Simulation summary

When the reaction Mo(cht)(CO)3 → Mo(cht)(CO)2* + CO* (Mo(cht)(CO)3 = tricarbonyl(cycloheptatriene)molybdenum) at a full inhibitor layer of 3-hexyne (bound by hexyne → C6H9* + ½ H2; 3.3 per nm²) on bare molybdenum(110) (1.54 nm² supercell, gas pressure 10 Pa) is calculated with transition-state theory on r²SCAN+rVV10 (remark: not checked against measurements; a spectator ligand has slipped on or left its metal; an unconfirmed saddle; with estimated vibrations), the log₁₀ of the net reaction rate per surface site (s⁻¹) at 150 °C, side reactions ignored is -21.1, the log₁₀ of the net reaction rate per surface site (s⁻¹) at 250 °C, side reactions ignored is -17.9 and the log₁₀ of the net reaction rate per surface site (s⁻¹) at 350 °C, side reactions ignored is -15.7.
We ran transition-state theory on ωB97M-V//r²SCAN+rVV10 on the reaction O-[C3H9Si]* + Ta(NMe2)5 → O-Ta(NMe2)4* + [C3H9Si]NMe2 (Ta(NMe2)5 = pentakis(dimethylamido)tantalum) at a full inhibitor layer of (dimethylamino)trimethylsilane (bound by SiMe3(NMe2) + H* → SiC3H9* + C2H7N; 2.8 per nm²), less one molecule per cell, on a-SiO<sub>2</sub> slab with 4.1 surface OH per nm² (1.45 nm² supercell, gas pressure 10 Pa) (remark: not checked against measurements; a higher saddle may lie on the way; one patch of a glass that a learned potential made; the slab has a lower form; with estimated vibrations) and found that its log₁₀ of the net reaction rate per surface site (s⁻¹) at 150 °C, side reactions ignored is -29.3, its log₁₀ of the net reaction rate per surface site (s⁻¹) at 250 °C, side reactions ignored is -24.5 and its log₁₀ of the net reaction rate per surface site (s⁻¹) at 350 °C, side reactions ignored is -21.3.
When the reaction O-H* + Ru(EtCp)2 → O-Ru(EtCp)* + EtCpH (Ru(EtCp)2 = bis(ethylcyclopentadienyl)ruthenium) at a full inhibitor layer of butylphosphonic acid (bound by BuPO3H2 + OH* → PC4H10O3* + H2O; 5.4 per nm²), less one molecule per cell, on a-Al<sub>2</sub>O<sub>3</sub> slab with 7.2 surface OH per nm² (1.11 nm² supercell, gas pressure 10 Pa) is calculated with transition-state theory on r²SCAN+rVV10 (remark: not checked against measurements; a structure isn't fully relaxed; from a constrained structure, not a true saddle; one patch of a glass that a learned potential made; the final products' energy is unknown; the reference layer relaxed to a lower form; the slab has a lower form; with estimated vibrations), the log₁₀ of the net reaction rate per surface site (s⁻¹) at 150 °C, side reactions ignored is -65.6, the log₁₀ of the net reaction rate per surface site (s⁻¹) at 250 °C, side reactions ignored is -53.5 and the log₁₀ of the net reaction rate per surface site (s⁻¹) at 350 °C, side reactions ignored is -45.3.
We ran transition-state theory on HSE06-D3(BJ)//r²SCAN+rVV10 on the reaction [C2H2N3]* + HfCl4 → Cl* + [C2H2N3]HfCl3 at a full inhibitor layer of 1,2,4-triazole (bound by triazole + NH2* → C2H2N3* + NH3; 3.4 per nm²), less one molecule per cell, on a-Si<sub>3</sub>N<sub>4</sub> with an areal density of 4.3 per nm² for NH<sub>2</sub> and 4.3 per nm² for NH (1.16 nm² supercell, gas pressure 10 Pa) (remark: not checked against measurements; from a constrained structure, not a true saddle; its edge-sharing tetrahedra may be unusually reactive; one patch of a glass that a learned potential made; the slab has a lower form; with estimated vibrations) and found that its log₁₀ of the net reaction rate per surface site (s⁻¹) at 150 °C, side reactions ignored is -12.7, its log₁₀ of the net reaction rate per surface site (s⁻¹) at 250 °C, side reactions ignored is -7.8 and its log₁₀ of the net reaction rate per surface site (s⁻¹) at 350 °C, side reactions ignored is -4.4.